HSE06 run on Ga2SnSiS6 in P1 finished: calculated least direct gap = 3.68 eV
r2SCAN run on hexagonal PdGaO₂ in P6₃/mmc finished: net magnetic moment = 0.0 μB per atom
r2SCAN+rVV10 run on trigonal Na₂Al₂O(BO₃)₂ in P-31c finished: lowest optical vibration at Γ = -72 cm⁻¹, highest vibration at Γ, with the longitudinal shift = 1417 cm⁻¹
HSE06 run on tetragonal LiAlO₂ (lithium aluminium oxide) in I-42d finished: formation energy = -2.8 eV per atom [experiment: LiAlO2 (phase not stated): formation enthalpy -1188.7 kJ/mol (298 K)]
G0W0 with spin-orbit coupling run on CsTlI2 in P4/mmm finished: calculated band gap = 3.9 eV
r2SCAN run on cubic LiCaAl₆ in Fm-3m finished: net magnetic moment = 0.0 μB per atom
r2SCAN run on cubic Ca₃Bi₂Ti₃O₁₂ in Ia-3d finished: net magnetic moment = 0.0 μB per atom
HSE06 run on rhombohedral LiTa(BO₃)₂ in R-3 (remark: without LO-TO splitting) finished: highest zone-center phonon frequency = 1253 cm⁻¹
PBEsol run on tetragonal ScRhAl₅ in P4/mmm finished: formation energy = -0.6 eV per atom
at 0 K, the Pockels tensor run on monoclinic Sr₂(CN₂)Cl₂ in C2/m finished: largest clamped Pockels coefficient r = 0.00 pm/V, clamped n³r over the permittivity along the field in the best direction = 0.00 pm/V, largest clamped n³r = 0.00 pm/V
r2SCAN+rVV10 run on monoclinic TaSe₂S in P2₁/m finished: net magnetic moment = 0.0 μB per atom
a learned potential, at 300 K with vibrations, on a structure that the potential relaxed and DFT didn't run on hexagonal VNiP in P-62m finished: volume at 300 K with vibrations by a learned potential = 11.69 Å³ per atom